Computed values

Calculations on BaIrPtO6 (space group P312) (-0.5% biaxial strain in the (0001) plane) with DFT-PBEsol yield a net magnetic moment μ of 0.2 μB/atom.
Calculations on HfZrMoTiO8 (space group P222) (+1.6% uniaxial strain along [010]) with DFT-r2SCAN yield a calculated bandgap of 0.7 eV.
With DFT-PBEsol, we obtain for antifluorite Mg2Ge (space group Fm-3m) a volume of 21 Å³ per atom.
With DFT-r2SCAN, we obtain for Ni2GeS4 (space group Fd-3m) (+3% biaxial strain in the (001) plane, other dimensions held) a nearest-neighbor distance averaged over all atoms of 2.344 angstrom, a distance from sulfur to the closest atom in its first coordination shell of 2.336 angstrom and a first-shell S bond distance (max.) of 2.392 angstrom.
Calculations on InGaMgO4 (space group R3m) (+1.6% biaxial strain in the (0001) plane) with PET-OMAD-S+D3(BJ) (machine-learned potential) yield a strain energy of 4.869 meV per atom and an average in-plane stress (σxx + σyy)/2 (tensile > 0) of 4.181 GPa.
Calculations on Ca2Co2N3 (space group C2/m) with MVS yield a net magnetic moment μ of 0.7 μB/atom.
With DFT-PBEsol, we obtain for Pd2PtCu5 (space group Cmmm) a DOS near EF (about ±0.2 eV) of 0.519 states/eV per atom.
Calculations on Ti5Ru3 (space group P4/mmm) (+1.6% biaxial strain in the (100) plane) with DFT-r2SCAN yield a c-axis lattice parameter of 12.88 angstrom, a volumetric mass density of 7.358 g cm⁻³, a nearest-neighbor distance averaged over all atoms of 2.661 angstrom, a distance from ruthenium to the closest atom in its first coordination shell of 2.656 angstrom, a first-shell Ru bond distance (max.) of 2.678 angstrom and an ε⊥ (normal to the (100) plane) of -0.784 %.
Calculations on Fe3Ir3Co8 (space group Cmmm) (+1.5% uniaxial strain along [010]) with DFT-r2SCAN yield a DOS near EF (about ±0.4 eV) of 0.722 states/eV per atom, a near-EF spin polarization of -46.30 % and a maximum local spin moment of 3.130 Bohr magnetons.
Calculations on Nb3Ru4In (space group R-3m) with r²SCAN+D3(BJ)-ATM yield a volume of 16 Å³ per atom.
Calculations on HfVSb (space group I4/mmm) with DFT-HSE06 yield a volume of 19 Å³ per atom.
Calculations on C18H10I2O2S2 (space group P2_1/c) with rVV10 yield a conduction-band effective mass of 1.35 mₑ.
With DFT-PBEsol, we obtain for ZrPd2Ga (space group P6_3/mmc) a volume of 17 Å³ per atom.
With HSE06+D3, we obtain for α-N (space group Pa-3) (at 0.5 GPa) (remark: doubtful: the pseudopotential, basis or grid may have caused an error) a volume of 20 Å³ per atom.
Calculations on TaMn2Ga (space group P4/mmm) (+3.6% biaxial strain in the (001) plane, other dimensions held) with PET-OMat-S (machine-learned potential) yield a strain energy of 39.69 meV per atom and an average in-plane stress (σxx + σyy)/2 (tensile > 0) of 12.02 GPa.
With DFT-PBEsol, we obtain for Mg2CdHg2Te5 (space group C2) a volume of 34 Å³ per atom.